{"compound": "first transition state in the aqueous cleavage of the Si-O bond of Si(OH)3-OTi(OH)3 (a cluster model of a silicate of Ti) by OH⁻", "system": "3 further explicit waters, etchant at 1 mol/L, associative path; at this point: Si-O forms and H transfer", "method": "B3LYP-D4/C-PCM", "Si-O bond distance (bond to the leaving group) [Å]": 1.663, "absolute value of the imaginary frequency [1/cm]": 513, "silicon–oxygen separation along the forming bond [Å]": 1.931, "angle between the forming bond and the leaving-group bond [°]": 87}
{"compound": "ZnInGaO4", "space_group": "R3m", "system": "Sr on In's site, ordered model, charge -1, no free-carrier scattering, 1e20 defects/cm³, averaged over directions", "method": "r2SCAN + T-matrix and Boltzmann transport", "remark": "this method missed its lab check on dopants that give free carriers; the defect's scattering is probably a little low; the real, disordered material conducts heat much less well", "lattice thermal conductivity at 300 K with defect scattering from force-constant changes only [W m-1 K-1]": 21.9}
{"compound": "α-AlF3(01-12), six-coordinated site", "system": "reaction Al(tfac)2* + F* + Htfac(g) → Al(tfac)3* + HF(g) (tfac = trifluoroacetylacetonate) at a top Al atom (originally bonded to 6 F), in-plane supercell area: 1.92 nm2", "method": "rev-vdW-DF2//r2SCAN+rVV10", "remark": "not checked against measurements; a state may be metastable", "reaction energy of the ligand uptake step [eV]": 1.68}
{"compound": "amorphous multicomponent oxide with In, Ga and Zn cations in a mole ratio of 2:1:3", "system": "Zn atom (bonded to 4 O; to 5 O without the defect; 3.95 Å from the defect) at an O vacancy holding one H (charge +1; as H on metal; the missing O was bonded to 1 Ga and 3 Zn; nearest metals Zn at 1.8 Å, Zn at 2.0 Å, Zn at 2.3 Å, Ga at 2.9 Å and Zn at 3.4 Å)", "method": "LAK on r2SCAN geometries", "remark": "such values missed their lab check; a learned potential made the glass", "C_Q(⁶⁷Zn) [MHz]": 27.1}
{"compound": "gas-phase reaction ScH2Cl + H2 → ScH3 + HCl", "method": "collision-limit rate theory on CCSD(T)//ωB97X-D3(BJ)", "remark": "the same calculation in ωB97M-V missed its lab check on rates; no saddle was found, and the real rate may be far lower", "log10 of the upper-bound bimolecular rate constant in cm³/(molecule·s) at 100 °C (high-pressure limit)": -40.1, "log10 of the upper-bound bimolecular rate constant in cm³/(molecule·s) at 200 °C (high-pressure limit)": -33.5, "log10 of the upper-bound bimolecular rate constant in cm³/(molecule·s) at 300 °C (high-pressure limit)": -29.2, "log10 of the upper-bound bimolecular rate constant in cm³/(molecule·s) at 400 °C (high-pressure limit)": -26.1}
{"compound": "tetragonal NW2", "space_group": "I4_1/amd", "system": "migration of the Mn interstitial", "method": "optB86b-vdW on r2SCAN geometries", "μ(Mn) at the transition state [μ_B]": 0}
{"compound": "monoclinic ZrO2", "space_group": "P21/c", "system": "Cl on O's site next to Y on Zr's site, charge +1, spin 1/2, on the O site with 3 Zr at a mean 2.09 Å, about C1 symmetry, nucleus: Zr with 7 O at 2.04 to 2.28 Å, 2.21 Å from the atom with the most spin", "method": "PBEsol on HSE06 geometries", "remark": "this charge is never the stable one; the isotropic part lacks core polarization", "anisotropic component (A∥ − A_iso)/2 of the ⁹¹Zr hyperfine tensor [MHz]": 0.34}
{"compound": "bare Mo(110)", "system": "band of the C-H stretch of CH3 bonded to N (the lower in wavenumber of 2 such; 2 modes per cell) at the reacting site before the step NMe2* → NMe* + CH3* (earlier: NMe2 is adsorbed alone), 1.1 nm² cell", "method": "rev-vdW-DF2", "mean length of the bonds involved in the stretch [Å]": 1.114}
{"compound": "4H-CSi", "system": "pair made of C-site P and Si-site vanadium, 4H polytype, charge 0, spin 1, on the quasi-cubic site of C and the quasi-cubic site of Si, about C3v symmetry, nucleus: C with 3 Si at 1.84 Å and 1 V at 1.99 Å, 1.99 Å from the atom with the most spin, mean of 3 alike", "method": "r2SCAN on HSE06 geometries", "remark": "in a test radical the isotropic part was over 25% off the all-electron value", "A_iso(¹³C) [MHz]": -8.44, "axial component b of the carbon-13 hyperfine tensor (A∥ = a + 2b) [MHz]": 1.64}
{"compound": "aqueous cleavage of the Si-Ge bond of SiH2-Ge on an edge of a ten-atom cage cut from silicon and capped with H, as on a (100) face, with Si elsewhere (a cluster model of SiGe) by HF2⁻", "system": "with 3 extra explicit water molecules and 1 M etchant, via an associative route", "method": "ωB97M-V/SMD//B3LYP-D4", "remark": "this method missed its lab check; rough, as its top isn't a saddle; ωB97M-V's barriers for Ge and SiGe are far above those from measured etch rates", "overall free-energy barrier ΔG‡ (25 °C, largest climb from the reactants or any earlier minimum) [kJ mol⁻¹]": 70.1, "decadic logarithm of the Eyring–Polanyi rate per bond in s⁻¹ at 25 °C with etchant at 1 mol dm⁻³": 0.5, "log_10 of the per-bond second-order Eyring rate constant (M⁻¹ s⁻¹) at 25 °C in the dilute limit": 0.5}
{"compound": "As on Ga's site with added H near the interface of Al2O3 on As-terminated In0.5Ga0.5As(001)", "system": "5.5 Å deep in In0.5Ga0.5As, interface 1, top As-terminated In0.5Ga0.5As(001)/Al2O3 interface", "method": "HSE06", "remark": "one site in one model; one charge is only metastable; this method missed its lab check", "0/-1 trap level above the In0.5Ga0.5As valence band edge [eV]": 0.59}
{"compound": "CF2/α-cristobalite SiO2(101) with 4.9 Si–H nm⁻²", "system": "undissociated, 0.61 molecules/nm²", "method": "r2SCAN+rVV10", "remark": "at best metastable, as a reacted form is lower in r2SCAN+rVV10", "E_def(surface) [eV]": 0.01, "adsorbate contribution to the deformation energy [eV]": 0.00, "adsorbate-surface interaction energy E_int at the adsorbed geometry [eV]": -0.22, "ΔE_c,nl on adsorption (nonlocal dispersion term) [eV]": -0.12, "ZPE change on adsorption [eV]": 0.02, "highest harmonic vibrational frequency of the adsorbate [1/cm]": 1213}
{"compound": "2H-AlN", "system": "Y-vacancy pair (Y_Al–V_Al), charge -1, spin 1, about Cs symmetry, nucleus: Y with 5 N at 2.10 to 2.59 Å, part of the defect, 4.19 Å from the atom with the most spin", "method": "HSE06", "remark": "the isotropic part lacks core polarization", "yttrium-89 principal hyperfine coupling closest to zero [MHz]": 0.05, "⁸⁹Y HFC principal value (middle in magnitude) [MHz]": 1.38, "⁸⁹Y hyperfine A-tensor eigenvalue of largest magnitude [MHz]": 1.57}
{"compound": "gaseous MoH2F4", "system": "name: tetrafluorodihydridomolybdenum", "method": "binary-encounter-Bethe (BEB) theory on G0W0 levels//ωB97X-D3(BJ)", "remark": "not checked against measurements", "15 eV total electron ionisation (EI) cross-section [Å²]": 0.181, "20 eV total electron ionisation (EI) cross-section [Å²]": 1.77, "30 eV total electron ionisation (EI) cross-section [Å²]": 4.87, "50 eV total electron ionisation (EI) cross-section [Å²]": 7.98, "70 eV total electron ionisation (EI) cross-section [Å²]": 9.29, "100 eV total electron ionisation (EI) cross-section [Å²]": 9.85}
{"compound": "A-La2O3", "system": "Sr-H pair (Sr_La–H_i), charge -1, spin 1/2, about Cs symmetry, nucleus: La with 7 O at 2.35 to 2.74 Å, 4.84 Å from the atom with the most spin, mean of 2 alike", "method": "DD-PBE0 on HSE06 geometries", "remark": "this charge is never the stable one", "integrated spin magnetization in the atom's Voronoi volume [electrons]": 0.003}
{"compound": "o-HfO2", "space_group": "Pca2_1", "system": "Zr-O pair (Zr_Hf–O_i), charge -1, spin 1/2, about C1 symmetry, nucleus: O with 3 Hf at 2.05 to 2.15 Å, 2.48 Å from the atom with the most spin", "method": "DD-PBE0 on HSE06 geometries", "remark": "this charge is never the stable one; the electron may be partly the host's own", "isotropic part of the ¹⁷O hyperfine tensor [MHz]": -5.91, "A_dip(¹⁷O) (A∥ = A_iso + 2A_dip) [MHz]": -5.37, "nuclear quadrupole coupling constant of ¹⁷O [MHz]": 1.96, "integrated spin magnetization in the atom's Voronoi volume [electrons]": 0.029}